* Cd3ZnTe4 (I-42m), interstitial H: the study of a defect in DD-RSH-CAM (with r²SCAN's lattice and size correction) DD-RSH-CAM donor ionization energy 0.63 eV, defect acceptor level above the VBM (DD-RSH-CAM) 1.42 eV, deepest defect level from the nearest band edge (DD-RSH-CAM) 0.63 eV, H⁺ interstitial formation energy for EF at the top of the valence band (DD-RSH-CAM, chemical potential set by H2 gas) 0.87 eV
* (0 2 3)-oriented Y4TeS2 surface (Cmcm): r²SCAN+rVV10 surface energy σ 0.9 J m⁻²
* alpha-LaB3O6: an optimally tuned hybrid (PBE-based) optimally tuned short-range exact-exchange fraction 33.5 %, quadratic spread of the Wannier function used to tune the functional 0.98 Å²
* Sr6Bi3O (Cmc21): r²SCAN+rVV10 bulk modulus K 27 GPa
* HfSnO4 (Cmmm): a search for surface states (r²SCAN) calculated surface Eg with a semi-local functional 2.01 eV
* ilmenite-type ZnTiO3: HSEsol average volume per atom 10 Å^3/atom
* In2Bi (P63/mmc), (0001) surface: r²SCAN+rVV10 workfunction 4.1 eV
* (1 1 0)-oriented Mg5Se4S surface (Cmc21): r2SCAN surface energy σ 0.5 J m⁻²
* Ba2WO5 (Pnma): r²SCAN+rVV10 total magnetic moment per atom 0.0 Bohr magnetons per atom
* SrGa2O4 (Pnma): r2SCAN formation enthalpy -2.4 eV atom⁻¹
* NbCuAl2 (P4/mmm): r2SCAN total magnetic moment per atom 0.0 Bohr magnetons per atom
* tetragonal PbSnF4: rev-vdW-DF2 total magnetic moment per atom 0.0 Bohr magnetons per atom
* Sn2Nb2O7 (C2/m), (11-1) surface: r2SCAN surface energy σ 0.3 J m⁻²
* Hf4FeN2 (Cmcm): r2SCAN (remark: the magnetic order is undecided) total magnetic moment per atom 0.0 Bohr magnetons per atom
* Sr2TmInSe5 (Cmc21): r²SCAN+rVV10 average volume per atom 27 Å^3/atom
* Y6Bi17IrO36 (P1): r2SCAN average volume per atom 17 Å^3/atom